Simulation summary

HfAl2PbO6 (space group R32) was studied in PBEsol, where its directionally averaged hole effective mass (harmonic mean) equals 1.216 m_0.

Within LDA, HgZn3S2Se2 (space group Cm) is found to have a directionally averaged hole effective mass (harmonic mean) of 0.154 m_0.

Within rev-vdW-DF2, Pb4SSe3 (space group Pmm2) (remark: doubtful: the gap is so narrow that the bands may be inverted) is found to have a directionally averaged hole effective mass (harmonic mean) of 0.118 m_0.

Ge3Si3N8 (space group P-6) (+2% biaxial strain in the (0001) plane, other dimensions held) was studied in PBEsol (remark: doubtful), where its directionally averaged hole effective mass (harmonic mean) equals 2.543 m_0 and its elastic strain energy equals 13.74 meV per atom.

ZrHfBa2O6 (space group Fm-3m) (at 3 gigapascals) was studied in LAK (remark: doubtful), where its directionally averaged hole effective mass (harmonic mean) equals 1.292 m_0.

Within PBEsol, Mg2H2GeO5 (space group Imm2) (+3% shear, axes [010] and [001]) (remark: doubtful) is found to have a directionally averaged hole effective mass (harmonic mean) of 5.927 m_0.

Within r²SCAN+rVV10, Al5BN6 (space group P3m1) (at 10 gigapascals) is found to have a directionally averaged hole effective mass (harmonic mean) of 0.860 m_0.

Within GLLB-SC, spinel Mg2GeO4 (ε_biax = +2% in the (110) plane) (remark: doubtful) is found to have a directionally averaged hole effective mass (harmonic mean) of 1.109 m_0.

Within PBEsol, TiSc2N2O2 (space group P-6m2) is found to have a directionally averaged hole effective mass (harmonic mean) of 0.413 m_0.

15R-SiC (ε_biax = -1.5% in the (0001) plane) was studied in PBEsol, where its directionally averaged hole effective mass (harmonic mean) equals 0.722 m_0. Experiment gives unstrained SiC (6H, P63mc) a hole mass of 1 m_e (single overall value).

Within SCAN, Zn5S2Se2Te (space group I-4m2) (remark: doubtful) is found to have a directionally averaged hole effective mass (harmonic mean) of 0.340 m_0.

InLiO2 (space group P63/mmc) was studied in r²SCAN (remark: doubtful), where its directionally averaged hole effective mass (harmonic mean) equals 1.825 m_0.

Na6Se2O8FCl (space group Fm-3m) (at the lattice parameters of Na6S2O8FCl) was studied in PBEsol (remark: doubtful), where its directionally averaged hole effective mass (harmonic mean) equals 4.677 m_0.

Within GLLB-SC, zinc-blende GeC (space group F-43m) is found to have a directionally averaged hole effective mass (harmonic mean) of 0.342 m_0.

AlNaTe2 (space group I4/mcm) (ε_biax = -1.5% in the (001) plane) was studied in GLLB-SC (remark: doubtful), where its directionally averaged hole effective mass (harmonic mean) equals 0.507 m_0.

Within LDA, SbAlO3 (space group P4mm) is found to have a directionally averaged hole effective mass (harmonic mean) of 0.435 m_0.

An atomically thin sheet of PtZrS2Se2 (uniaxial strain of +3% parallel to the shortest primitive vector) was studied in WC, where its directionally averaged hole effective mass (harmonic mean) equals 0.636 m_0.

VInSr2O6 (space group Fm-3m) was studied in GLLB-SC (remark: doubtful), where its directionally averaged hole effective mass (harmonic mean) equals 1.544 m_0.

Within PBE, In3Y2BP6 (space group Cm) is found to have a directionally averaged hole effective mass (harmonic mean) of 0.367 m_0.

SnSi5C6 (space group Pm) (+0.75% biaxial strain in the (001) plane) was studied in GFN1-xTB (tight binding), where its directionally averaged hole effective mass (harmonic mean) equals 0.890 m_0, its elastic strain energy equals 1.897 meV per atom and its ⟨σ∥⟩ (tension positive) equals 3.446 GPa.

LaScAl2O6 (space group Imm2) was studied in PBEsol, where its directionally averaged hole effective mass (harmonic mean) equals 1.099 m_0.

AlGaAs2 (space group P3m1) was studied in PBE, where its directionally averaged hole effective mass (harmonic mean) equals 0.142 m_0.

Within vdW-DF-cx, ZnPbS2 (space group P-6m2) is found to have a directionally averaged hole effective mass (harmonic mean) of 1.145 m_0.

cotunnite-type CaH2 (space group Pnma) was studied in PBE, where its directionally averaged hole effective mass (harmonic mean) equals 1.823 m_0.